Computed values

[LAK on r2SCAN geometries] 3C-SiC (F-43m) with B on 3.7% of the Si sites (1.8×10²¹ cm⁻³), periodic array of neutral dopants, at the undoped r2SCAN lattice, no spin-orbit coupling (remark: the same calculation in HSE06 missed its lab check): optical effective mass of the holes = 0.718 m_e, unscreened plasma energy = 1.86 eV
[r2SCAN on r2SCAN+rVV10 geometries] 2H-WS2 (P63/mmc) with As on 1% of the S sites (3.7×10²⁰ cm⁻³), bulk layered crystal, periodic array of neutral dopants, at the undoped r2SCAN+rVV10 lattice, no spin-orbit coupling (remark: the same calculation in HSE06 missed its lab check): optical effective mass of the holes = 0.732 m_e, unscreened plasma energy = 0.832 eV
[r2SCAN on r2SCAN+rVV10 geometries] niobium-doped 2H-WSe2 (P63/mmc) at a doping level of 3.2×10²⁰ atoms/cm³ (2% W-site substitution), bulk layered crystal, periodic array of neutral dopants, at the undoped r2SCAN+rVV10 lattice, no spin-orbit coupling (remark: the same calculation in HSE06 missed its lab check; the sampled k-points may miss some valleys): optical effective mass of the holes = 0.882 m_e, unscreened plasma energy = 0.710 eV
[LAK on r2SCAN geometries] SiGe (F-43m) with Ga on 3.12% of the Ge sites (7.3×10²⁰ cm⁻³), ordered alloy, periodic array of neutral dopants, at the undoped r2SCAN lattice, no spin-orbit coupling (remark: the same calculation in HSE06 missed its lab check): optical effective mass of the holes = 0.335 m_e, unscreened plasma energy = 1.74 eV
[TASK on r2SCAN geometries] Si3Ge (P-4m2) with a substitutional B concentration of 2.5×10²⁰/cm³ (0.694% of Si lattice sites), ordered alloy, periodic array of neutral dopants, site beside 4 Si, at the undoped r2SCAN lattice, site symmetry -42m, no spin-orbit coupling (remark: the same calculation in HSE06 missed its lab check; another form is close in energy, and other methods may prefer it): optical effective mass of the holes = 0.288 m_e, unscreened plasma energy = 1.10 eV
[TASK on r2SCAN geometries] indium-doped SiGe (F-43m) with a dopant concentration of 8.7×10²⁰ atoms/cm³ (3.7% of the germanium replaced), ordered alloy, periodic array of neutral dopants, at the undoped r2SCAN lattice, no spin-orbit coupling (remark: the same calculation in HSE06 missed its lab check): optical effective mass of the holes = 0.307 m_e, unscreened plasma energy = 1.97 eV
[TASK on r2SCAN+rVV10 geometries] 2H-MoSe2 (P63/mmc) with Nb on 4.17% of the Mo sites (6.7×10²⁰ cm⁻³), bulk layered crystal, periodic array of neutral dopants, at the undoped r2SCAN+rVV10 lattice, no spin-orbit coupling (remark: the same calculation in HSE06 missed its lab check; the sampled k-points may miss some valleys): optical effective mass of the holes = 1.01 m_e, unscreened plasma energy = 0.959 eV
[HSE06 on r2SCAN+rVV10 geometries] niobium-doped 2H-WSe2 (P63/mmc) at a doping level of 6.7×10²⁰ atoms/cm³ (4.17% W-site substitution), bulk layered crystal, periodic array of neutral dopants, at the undoped r2SCAN+rVV10 lattice, no spin-orbit coupling (remark: this method missed its lab check; the sampled k-points may miss some valleys): optical effective mass of the holes = 0.780 m_e, unscreened plasma energy = 1.09 eV
[DFT-r2SCAN] Si (Fd-3m) doped with 0.463 at.% substitutional B (2.3×10²⁰ cm⁻³), periodic array of neutral dopants, at the undoped r2SCAN lattice, no spin-orbit coupling (remark: the same calculation in HSE06 missed its lab check): optical effective mass of the holes = 0.334 m_e, unscreened plasma energy = 0.973 eV
[LAK on r2SCAN+rVV10 geometries] niobium-doped 2H-WSe2 (P63/mmc) at a doping level of 5.0×10²⁰ atoms/cm³ (3.12% W-site substitution), bulk layered crystal, periodic array of neutral dopants, at the undoped r2SCAN+rVV10 lattice, no spin-orbit coupling (remark: the same calculation in HSE06 missed its lab check; the sampled k-points may miss some valleys): optical effective mass of the holes = 0.864 m_e, unscreened plasma energy = 0.897 eV
[LAK on r2SCAN geometries] Si (Fd-3m) with Al on 0.463% of the Si sites (2.3×10²⁰ cm⁻³), periodic array of neutral dopants, at the undoped r2SCAN lattice, no spin-orbit coupling (remark: the same calculation in HSE06 missed its lab check): optical effective mass of the holes = 0.367 m_e, unscreened plasma energy = 0.929 eV
[LAK on r2SCAN+rVV10 geometries] 2H-MoS2 (P63/mmc) with V on 2% of the Mo sites (3.7×10²⁰ cm⁻³), bulk layered crystal, periodic array of neutral dopants, at the undoped r2SCAN+rVV10 lattice, no spin-orbit coupling (remark: the same calculation in HSE06 missed its lab check): optical effective mass of the holes = 0.801 m_e, unscreened plasma energy = 0.797 eV
[TASK on r2SCAN geometries] Ga-substituted Si (Fd-3m, dopant site fraction 3.12%, dopant density 1.5×10²¹ cm⁻³), periodic array of neutral dopants, at the undoped r2SCAN lattice, no spin-orbit coupling (remark: the same calculation in HSE06 missed its lab check): optical effective mass of the holes = 0.359 m_e, unscreened plasma energy = 2.44 eV
[TASK on r2SCAN geometries] GaN:Zn (P63mc, [Zn] = 1.2×10²¹ cm⁻³, 2.78% of Ga sites), periodic array of neutral dopants, at the undoped r2SCAN lattice, no spin-orbit coupling (remark: the same calculation in HSE06 missed its lab check; the mass is rough, as the band is strongly mixed): optical effective mass of the holes = 1.48 m_e, unscreened plasma energy = 1.07 eV
[LAK on r2SCAN geometries] gallium-doped SiGe (F-43m) with a dopant concentration of 7.3×10²⁰ atoms/cm³ (3.12% of the silicon replaced), ordered alloy, periodic array of neutral dopants, at the undoped r2SCAN lattice, no spin-orbit coupling (remark: the same calculation in HSE06 missed its lab check): optical effective mass of the holes = 0.335 m_e, unscreened plasma energy = 1.74 eV
[TASK on r2SCAN geometries] InP (F-43m) at 6.25% Ge occupancy of the P site (1.2×10²¹ Ge atoms per cm³), periodic array of neutral dopants, at the undoped r2SCAN+rVV10 lattice, no spin-orbit coupling (remark: the same calculation in HSE06 missed its lab check; the mass is rough, as the band is strongly mixed): optical effective mass of the holes = 0.505 m_e, unscreened plasma energy = 1.83 eV
[LAK on r2SCAN geometries] Si (Fd-3m) doped with 0.781 at.% substitutional B (3.9×10²⁰ cm⁻³), periodic array of neutral dopants, at the undoped r2SCAN lattice, no spin-orbit coupling (remark: the same calculation in HSE06 missed its lab check): optical effective mass of the holes = 0.362 m_e, unscreened plasma energy = 1.21 eV
[DFT-r2SCAN] 4H-SiC (P63mc) with Ga on 2.78% of the Si sites (1.3×10²¹ cm⁻³), periodic array of neutral dopants, site beside 4 C (hexagonal), at the undoped r2SCAN lattice, site symmetry 3m, no spin-orbit coupling (remark: the same calculation in HSE06 missed its lab check; another form is close in energy, and other methods may prefer it; the mass is rough, as the band is strongly mixed): optical effective mass of the holes = 1.15 m_e, unscreened plasma energy = 1.27 eV
[LAK on r2SCAN geometries] Si3Ge (P-4m2) with a substitutional Al concentration of 3.8×10²⁰/cm³ (1.04% of Si lattice sites), ordered alloy, periodic array of neutral dopants, site beside 2 Si and 2 Ge, at the undoped r2SCAN lattice, site symmetry mm2, no spin-orbit coupling (remark: the same calculation in HSE06 missed its lab check; another form is close in energy, and other methods may prefer it): optical effective mass of the holes = 0.355 m_e, unscreened plasma energy = 1.21 eV
[r2SCAN on r2SCAN+rVV10 geometries] 2H-WS2 (P63/mmc) with Nb on 4.17% of the W sites (7.7×10²⁰ cm⁻³), bulk layered crystal, periodic array of neutral dopants, at the undoped r2SCAN+rVV10 lattice, no spin-orbit coupling (remark: the same calculation in HSE06 missed its lab check): optical effective mass of the holes = 0.806 m_e, unscreened plasma energy = 1.14 eV
[LAK on r2SCAN geometries] gallium-doped SiGe (F-43m) with a dopant concentration of 8.7×10²⁰ atoms/cm³ (3.7% of the silicon replaced), ordered alloy, periodic array of neutral dopants, at the undoped r2SCAN lattice, no spin-orbit coupling (remark: the same calculation in HSE06 missed its lab check): optical effective mass of the holes = 0.343 m_e, unscreened plasma energy = 1.87 eV
[HSE06 on r2SCAN geometries] Si3Ge:Al (P-4m2, 12.5% of Ge sites, [Al] = 1.5×10²¹ cm⁻³), ordered alloy, periodic array of neutral dopants, at the undoped r2SCAN lattice, no spin-orbit coupling (remark: this method missed its lab check): optical effective mass of the holes = 0.379 m_e, unscreened plasma energy = 2.34 eV
[LAK on r2SCAN geometries] 4H polytype of SiC (P6₃mc) with boron substituted for 2.08% of its carbon atoms (1.0×10²¹ dopants per cm³), periodic array of neutral dopants, site beside 4 Si (quasi-cubic), at the undoped r2SCAN lattice, site symmetry 3m, no spin-orbit coupling (remark: the same calculation in HSE06 missed its lab check; another form is close in energy, and other methods may prefer it; the mass is rough, as the band is strongly mixed): optical effective mass of the holes = 1.44 m_e, unscreened plasma energy = 0.982 eV
[TASK on r2SCAN geometries] 4H-SiC (P63mc) with Al on 2.08% of the Si sites (1.0×10²¹ cm⁻³), periodic array of neutral dopants, site beside 4 C (hexagonal), at the undoped r2SCAN lattice, site symmetry 3m, no spin-orbit coupling (remark: the same calculation in HSE06 missed its lab check; another form is close in energy, and other methods may prefer it): optical effective mass of the holes = 1.11 m_e, unscreened plasma energy = 1.12 eV
[HSE06 on r2SCAN geometries] Si3Ge (P-4m2) with a substitutional In concentration of 7.5×10²⁰/cm³ (6.25% of Ge lattice sites), ordered alloy, periodic array of neutral dopants, at the undoped r2SCAN lattice, no spin-orbit coupling (remark: this method missed its lab check): optical effective mass of the holes = 0.351 m_e, unscreened plasma energy = 1.72 eV
[HSE06 on r2SCAN+rVV10 geometries] arsenic-doped 2H-MoSe2 (P63/mmc) at a doping level of 6.7×10²⁰ atoms/cm³ (2.08% Se-site substitution), bulk layered crystal, periodic array of neutral dopants, at the undoped r2SCAN+rVV10 lattice, no spin-orbit coupling (remark: this method missed its lab check; the sampled k-points may miss some valleys): optical effective mass of the holes = 0.912 m_e, unscreened plasma energy = 1.01 eV
[TASK on r2SCAN geometries] 4H polytype of SiC (P6₃mc) with boron substituted for 2.08% of its silicon atoms (1.0×10²¹ dopants per cm³), periodic array of neutral dopants, site beside 4 C (hexagonal), at the undoped r2SCAN lattice, site symmetry 3m, no spin-orbit coupling (remark: the same calculation in HSE06 missed its lab check; another form is close in energy, and other methods may prefer it): optical effective mass of the holes = 1.03 m_e, unscreened plasma energy = 1.16 eV
[LAK on r2SCAN+rVV10 geometries] arsenic-doped 2H-MoSe2 (P63/mmc) at a doping level of 3.2×10²⁰ atoms/cm³ (1% Se-site substitution), bulk layered crystal, periodic array of neutral dopants, at the undoped r2SCAN+rVV10 lattice, no spin-orbit coupling (remark: the same calculation in HSE06 missed its lab check): optical effective mass of the holes = 0.991 m_e, unscreened plasma energy = 0.670 eV
[LAK on r2SCAN geometries] 3C-SiC (F-43m) with Al on 1.56% of the Si sites (7.6×10²⁰ cm⁻³), periodic array of neutral dopants, at the undoped r2SCAN lattice, no spin-orbit coupling (remark: the same calculation in HSE06 missed its lab check): optical effective mass of the holes = 0.770 m_e, unscreened plasma energy = 1.16 eV
[LAK on r2SCAN geometries] Si3Ge (P-4m2) with a substitutional Ga concentration of 2.5×10²⁰/cm³ (2.08% of Ge lattice sites), ordered alloy, periodic array of neutral dopants, at the undoped r2SCAN lattice, no spin-orbit coupling (remark: the same calculation in HSE06 missed its lab check): optical effective mass of the holes = 0.337 m_e, unscreened plasma energy = 1.01 eV
[r2SCAN on r2SCAN+rVV10 geometries] nitrogen-doped 2H-WS2 (P63/mmc) at a doping level of 7.7×10²⁰ atoms/cm³ (2.08% S-site substitution), bulk layered crystal, periodic array of neutral dopants, at the undoped r2SCAN+rVV10 lattice, no spin-orbit coupling (remark: the same calculation in HSE06 missed its lab check; the mass is rough, as the band is strongly mixed): optical effective mass of the holes = 0.895 m_e, unscreened plasma energy = 1.09 eV
[LAK on r2SCAN geometries] 4H-SiC (space group P6₃mc) with 0.781% of the Si atoms replaced by Al (3.8×10²⁰ cm⁻³), periodic array of neutral dopants, site beside 4 C (hexagonal), at the undoped r2SCAN lattice, site symmetry 3m, no spin-orbit coupling (remark: the same calculation in HSE06 missed its lab check; another form is close in energy, and other methods may prefer it; the mass is rough, as the band is strongly mixed): optical effective mass of the holes = 1.23 m_e, unscreened plasma energy = 0.651 eV